{"compound": "W", "space_group": "#229", "system": "Si substituting for W at a ⟨100⟩ edge dislocation, b = ⟨100⟩, line direction ⟨011⟩, slip plane (011), defect spacing of 8.9 Å along the line", "method": "GGA-PBEsol", "Si nearest-neighbour distance in bulk [angstrom]": 2.73, "Löwdin charge of Si in the bulk [e]": -0.28}